Simulation summary

## LaLi3N2 (space group I-42d, #122)
r2SCAN meta-GGA results
magnetization M: 0.0 μB per atom

## In3Nb3Ta12N7 (space group P-31m, #162)
r2SCAN meta-GGA results
formation energy from the elements: -0.8 eV/atom

## Ni3Sr6O11 (space group Immm, #71)
r2SCAN meta-GGA results
remark: the magnetic order is undecided
site magnetic moment (max.): 0.77 Bohr magnetons
μ_0M_s: 0.10 T
Fermi-level spin polarization magnitude: 69 %
energy of the lowest non-ferromagnetic order relative to the ferromagnetic state: 0.0 meV per magnetic atom

## (104) Fe2CaSi2 surface (space group I4/mmm, #139)
r2SCAN meta-GGA results
work function φ: 3.5 eV

## InCsB2N2 (space group P-6m2, #187), treated as non-magnetic
r2SCAN+rVV10 results
density: 3.64 g/cm3
crystal binding energy relative to isolated atoms: 5.23 eV/atom
DOS at EF: 0.346 per eV per atom

## (110) Nb8KO14 surface (space group Pbam, #55)
the study of adsorption in HSE06+D4 (starting from r2SCAN's structures) results
CO adsorption energy (HSE06+D4): -1.00 eV

## RhPb (space group P6/mmm)
r2SCAN+rVV10 results
magnetization M: 0.0 μB per atom

## (112) Ga3Ta surface (space group I4/mmm, #139)
r2SCAN meta-GGA results
work function φ: 4.4 eV

## WFe5Sr9O21 (space group Cm, #8), neutral O vacancy
r2SCAN+U results
change in net magnetic moment per vacancy: 1.73 Bohr magnetons

## Al2Ga4MnTa (space group P-4m2, #115)
r2SCAN meta-GGA results
site magnetic moment (max.): 3.18 Bohr magnetons
μ_0M_s: 0.00 T
Fermi-level spin polarization magnitude: 0.00 %
energy of the lowest non-ferromagnetic order relative to the ferromagnetic state: -28 meV per magnetic atom

## RbB4CN3 (space group Pmma)
r2SCAN meta-GGA results
magnetization M: 0.0 μB per atom

## TaCu5O6 (space group C2/c, #15)
r2SCAN+U+rVV10 results
formation energy from the elements: -1.4 eV/atom